[mBEEF] YbCo2Ga2 in I4/mmm, -2% biaxial strain in the (001) plane: electronic DOS in a window of about ±0.2 eV centered on the Fermi energy = 0.565 states/eV per atom, strain-induced change in total energy = 8.458 meV atom⁻¹, average in-plane normal stress (+ tensile, − compressive) = -2.416 GPa